Simulation summary

With DFT-r2SCAN, we obtain for FeTi2N (R-3m) a mass density of 5.65 g/cm^3, an energy relative to competing phases of 174 meV/atom, a cohesion energy of 5.66 eV per atom and a total DOS at the Fermi energy of 0.54 per eV per atom.
With r²SCAN+rVV10, we obtain for Bi2SbO2S2F (I4mm) a mass density of 7.46 g/cm^3 and a cohesion energy of 3.77 eV per atom.
With r²SCAN+rVV10, we obtain for Ca3Ba6SiSb2N2 (P-3m1) a ΔHf of -0.9 eV per atom.
With DFT-r2SCAN, we obtain for Sc2GaO4 (Pc) a mass density of 4.19 g/cm^3, an energy relative to competing phases of 61 meV/atom and a cohesion energy of 6.38 eV per atom.
Calculations on Be3Sb2P4 (R3m) with r²SCAN+rVV10 yield a mass density of 3.80 g/cm^3, an energy relative to competing phases of 251 meV/atom, a cohesion energy of 3.53 eV per atom and a total DOS at the Fermi energy of 0.03 per eV per atom.
Calculations on B3NO6 (P1) with DFT-r2SCAN yield a ΔHf of -1.9 eV per atom.
Calculations on MoTiLiS4 (Imma) with DFT-r2SCAN yield a computed direct gap Eg^dir of 0.32 eV.
With r²SCAN+DMFT at 600 K with a fixed double counting, we obtain for ZrNbFe2Co2Ga2 (P-4m2) (double counting: fixed, bands: r2scan, kelvin: 600) a proportion of states on the magnetic ions at the poorer edge of the DMFT band gap, defined as 0 if the gap is absent or set by a broad band of 0.00 %.